DFT results

[WC] h-Al2Ti: D(E) averaged from about 0.2 eV below to about 0.2 eV above E_F = 0.449 states/eV per atom
[PBE+D3(BJ)] orthorhombic Bi2SiO5 [Cmc2_1]: calculated smallest direct gap = 2.702 eV